LiCu5 (P6/mmm, no. 191) was studied in r²SCAN, where its D_calc equals 6.665 g/cm3, its average nearest-neighbor distance equals 2.484 angstrom, its lattice parameter along the a axis equals 4.823 angstrom, its lattice constant c equals 4.016 angstrom and its avg. NN distance at the Li site (18 neighbors) equals 3.020 angstrom.
Within GGA-PBE, Cd3Hg3SSe5 (P3m1, no. 156) is found to have a D_calc of 6.387 g/cm3, an average nearest-neighbor distance of 2.668 angstrom, a lattice parameter along the a axis of 4.373 angstrom, a lattice constant c of 21.45 angstrom and an avg. NN distance at the Hg site (4 neighbors) of 2.690 angstrom.
TaSiC2 (P3m1) was studied in GGA-PBEsol, where its D_calc equals 7.935 g/cm3, its average nearest-neighbor distance equals 1.956 angstrom, its lattice parameter along the a axis equals 3.196 angstrom, its lattice constant c equals 5.515 angstrom and its avg. NN distance at the Ta site (4 neighbors) equals 2.075 angstrom.
Within GGA-PBE, TiGeO4 (Pmmm, no. 47) is found to have a D_calc of 4.978 g/cm3, an average nearest-neighbor distance of 1.930 angstrom, a lattice parameter along the a axis of 2.928 angstrom, a b of 6.481 angstrom, a lattice constant c of 6.485 angstrom and an avg. NN distance at the Ti site (6 neighbors) of 1.960 angstrom.
Ag2MgHfSe4 (P-3m1, no. 164) was studied in GGA-PBEsol, where its D_calc equals 6.329 g/cm3, its average nearest-neighbor distance equals 2.488 angstrom, its lattice parameter along the a axis equals 3.735 angstrom, its lattice constant c equals 15.95 angstrom and its avg. NN distance at the Ag site (2 neighbors) equals 2.443 angstrom.
Within GGA-PBE, CuMo (P4/mmm, no. 123) is found to have a D_calc of 9.518 g/cm3, an average nearest-neighbor distance of 2.592 angstrom, a lattice parameter along the a axis of 2.592 angstrom, a lattice constant c of 4.141 angstrom and an avg. NN distance at the Cu site (14 neighbors) of 2.844 angstrom.
Sb2Pb2O7 (Fd-3m) (-2% uniaxial strain along [110]) was studied in GGA-PBE, where its D_calc equals 8.067 g/cm3, its average nearest-neighbor distance equals 2.120 angstrom, its shortest center-to-vertex distance in the Pb coordination polyhedron equals 2.284 angstrom, its distance from lead to the furthest atom in its first coordination sphere equals 2.404 angstrom and its avg. transverse strain ε_T equals 0.536 %.
Within GGA-PBE, Co2FeCd (P4/mmm, no. 123) is found to have a D_calc of 8.903 g/cm3, an average nearest-neighbor distance of 2.522 angstrom, a lattice parameter along the a axis of 2.900 angstrom, a lattice constant c of 6.345 angstrom and an avg. NN distance at the Cd site (8 neighbors) of 2.759 angstrom.